Simulation summary

Q: What does HSE03 give for the (110) surface of tetragonal Si₂CGe (I4̄2d, #122) (film 3.5 angstroms in thickness)?
A: The computed smallest direct gap is 1.502 eV.

Q: What does PBEsol give for monoclinic SnGe₂Se₃ (Cm, #8)?
A: The lattice constant a is 6.987 Å, the lattice constant b is 12.09 Å, the lattice constant c is 4.033 Å, the density is 5.907 g/cm³, the mean distance to the nearest neighbour is 2.678 Å and the mean distance from Se to its 6 nearest neighbours is 2.871 Å.